* Hf3AlN in Cmcm: r2SCAN+rVV10 max. plasma freq. 5.67 eV, plasma frequency ratio (largest/intermediate) 1.7
* BaSi6 in Cmcm: r2SCAN+rVV10 max. plasma freq. 6.73 eV, plasma frequency ratio (largest/intermediate) 2.6
* Y3RhSi3 in C2/m: r2SCAN+rVV10 max. plasma freq. 2.53 eV, plasma frequency ratio (largest/intermediate) 1.2
* NaBaGe2 in Pnma: r2SCAN+rVV10 max. plasma freq. 3.13 eV, plasma frequency ratio (largest/intermediate) 1.9
* Ba3Si4 in Immm: r2SCAN+rVV10 max. plasma freq. 3.91 eV, plasma frequency ratio (largest/intermediate) 1.8
* NaCa3Pd4N4 in P4/mmm: r2SCAN+rVV10 max. plasma freq. 8.67 eV, plasma frequency ratio (largest/intermediate) 5.8
* Pr2Rh2Cd in P4/mbm: r2SCAN+rVV10 max. plasma freq. 3.76 eV, plasma frequency ratio (largest/intermediate) 1.7
* LaZrOS2 in Pnma: r2SCAN+rVV10 max. plasma freq. 2.81 eV, plasma frequency ratio (largest/intermediate) 6.8